{"formula": "YRh2PtB", "sg": "P2/m", "case": "Zr_{Y}, substitution level 1/6", "xc": "HSE06 hybrid DFT", "density of states within about 0.4 eV of the Fermi energy [states/eV per atom]": 0.269}
{"formula": "CuInSn", "sg": "P42/mmc", "case": "(101) surface, 14.6 Å film", "xc": "r²SCAN+SOC", "remark": "doubtful: it includes the strain energy of another functional's geometry", "E_surf [J m⁻²]": 0.6}
{"formula": "Ni5Si3", "sg": "P63/mcm", "case": "Fe substituting for Ni (8-fold site), 1 in 20", "xc": "MACE-MPA-0 (machine-learned potential)", "ΔE_sub [eV]": 0.2}
{"formula": "TaVW4Mo2", "sg": "P-4m2", "case": "neutral W-on-Mo antisite, 32-atom cell, from the pure elements", "xc": "HSE06 hybrid DFT", "remark": "doubtful: it includes the strain energy of another functional's geometry", "energy of formation [eV]": 0.1}
{"formula": "LuNi4Cd", "sg": "F-43m", "case": "Ni_{Cd}^{×}, 24-atom supercell, referenced to the pure elements", "xc": "BEEF-vdW", "remark": "doubtful: it includes the strain energy of another functional's geometry", "energy of formation [eV]": 0.3}
{"formula": "BiInSb2Se6", "sg": "Cm", "case": "ultrathin sheet, 1 ML", "xc": "HSEsol", "computed lowest direct bandgap [eV]": 1.584, "hole eff. mass (directional harmonic avg.) [m_0]": 0.751}
{"formula": "ScPd6Sn2 (10-10) surface", "sg": "P-62m", "case": "12.9 Å thick", "xc": "GGA-PBEsol", "density of states within about 0.2 eV of the Fermi energy [states/eV per atom]": 0.396}
{"formula": "IrPt2B2 (100) surface", "sg": "C2/m", "case": "12.1 Å thick", "xc": "optB86b-vdW", "computed VBM–CBM gap [eV]": 0.0}